formula & space group & system & theory & remark & result \\
\hline
Ru2Si (100) surface & C2/m, no. 12 & 19.4 Å film & PET-OMAD-S (machine-learned potential) & - & surface energy 2.78 J m-2 \\
CaWF6 (110) surface & Fm-3m, no. 225 & 8.9 Å film & PBEsol & - & electron work function 3.18 eV \\
Pt2SSe2Te & P2_1, no. 4 & nanosheet, 2 layers & HSE12+SOC & doubtful & ionization potential (IP) 6.32 eV \\
SrNiF4 (010) surface & Cmc2_1, no. 36 & 21.5 Å film & PBEsol & not the ground state & surface energy 0.38 J m-2 \\
Ag3Cu2 (101) surface & P4/nmm, no. 129 & 8.4 Å film & r2SCAN & - & average DOS within approximately ±0.2 eV of the Fermi level 0.309 states/eV per atom \\
CaTiF5 & C2/c, no. 15 & point defect Pb_Ti, 16.7% Pb & LDA+U & - & calculated largest gap near EF 1.814 eV; calculated E_gap (HOMO-LUMO) 0.170 eV \\
AuAgF6 & P312, no. 149 & point defect O_F, 1 in 18 & HSE06 & - & calculated largest gap near EF 2.102 eV; calculated E_gap (HOMO-LUMO) 2.102 eV; total magnetization of the cell 1 Bohr magnetons; largest on-site spin moment 0.674 Bohr magnetons \\
Ta4Pd (010) surface & Fmmm, no. 69 & 4.5 Å film & PBEsol & - & surface energy 2.49 J m-2 \\
La2NiGa6 (110) surface & Fm-3m, no. 225 & 12.5 Å film & r2SCAN & - & calculated band-gap energy 0.00 eV \\
SrAg4Ge2 (100) surface & Cmmm, no. 65 & 4.4 Å film & HISS & - & calculated band-gap energy 0.00 eV \\
Ir3RhCo4 & R3m, no. 160 & - & PET-OMat-S (machine-learned potential) & - & formation energy per atom 0.07 eV atom⁻¹ \\
Ti2Hf2MoC5 & R-3m, no. 166 & point defect Zr_Hf, 1 in 8 & HSE06 & doubtful: it includes the strain energy of another functional's geometry & substitution energy E_sub 0.12 eV \\